ordered Sn0.2Si0.3Ge0.5 [R3m], -2.25% (11-20) biaxial strain / PBE / unit-cell parameter a 4.073 Å / length of lattice vector c 49.64 Å / density ρ 4.701 g/cm3 / average distance from each atom to its closest neighbor 2.451 Å / shortest Si nearest-neighbour distance 2.379 Å / maximum first-shell bond length around silicon 2.488 Å
ScTiBiAlO6 [R3], -0.8% (0001) biaxial strain / PBEsol / unit-cell parameter a 5.348 Å
AlB3N4 [Imm2], 0.5 GPa / PBE+D3(BJ) / unit-cell parameter a 2.638 Å / b-axis length 12.49 Å / length of lattice vector c 4.708 Å / density ρ 2.471 g/cm3 / average distance from each atom to its closest neighbor 1.499 Å / shortest B nearest-neighbour distance 1.366 Å
ordered Zr0.5Ti0.5O2 [I-4m2] / PBE / unit-cell parameter a 3.919 Å / length of lattice vector c 10.26 Å / density ρ 4.278 g/cm3 / average distance from each atom to its closest neighbor 1.999 Å; vs observed: Zr0.5Ti0.5O2 (orthorhombic, Pbcn): density 5.15 g/cm³ (theoretical density from unit cell)
IrNiGe2 [Pmn21], +0.5% (001) biaxial strain / PBE / unit-cell parameter a 3.647 Å / b-axis length 5.416 Å / length of lattice vector c 6.111 Å / density ρ 10.90 g/cm3 / average distance from each atom to its closest neighbor 2.432 Å / shortest Ir nearest-neighbour distance 2.433 Å
Ge3Si3N8 [Imm2], +0.75% uniaxial strain along [100] / PBE / unit-cell parameter a 5.725 Å / b-axis length 5.708 Å / length of lattice vector c 8.028 Å / density ρ 5.244 g/cm3 / average distance from each atom to its closest neighbor 1.873 Å / shortest N nearest-neighbour distance 1.812 Å
AuCuAl2 [P-3m1] / PBEsol / unit-cell parameter a 3.845 Å / length of lattice vector c 5.145 Å / density ρ 7.926 g/cm3 / average distance from each atom to its closest neighbor 2.517 Å
ZnAuAlO4 [R3m], 8 GPa / PBEsol / unit-cell parameter a 3.279 Å / length of lattice vector c 24.57 Å / density ρ 7.697 g/cm3 / average distance from each atom to its closest neighbor 1.927 Å / shortest O nearest-neighbour distance 1.854 Å / maximum first-shell bond length around oxygen 2.118 Å